Calculated properties

## ordered Ga0.875Al0.125Te0.5Se0.5 in P3m1, trigonal, neutral Se-on-Ga antisite defect (site 6 of 7), simulation box of 48 atoms
r²SCAN+D3(BJ) results
average displacement of first-nearest-neighbor atoms away from the defect site: 0.250 Å
largest atomic shift in the host crystal: 0.627 Å

## NbSn2S6 in C2/m, sheet, 1 layer
HSE06+D3(BJ) results
calculated band gap: 0.00 eV

## In5Ga2Te5Se2 in Cm, Al substituting for In (site 4 of 5), 1 in 15
DFT (PBEsol) results
ΔE_sub: -0.05 eV

## Ag5F3Br2 in C2/m, (100) surface, 20.6 Å film
DFT-LDA results
remark: doubtful: it includes the strain energy of another functional's geometry
surface formation energy: 0.43 J m-2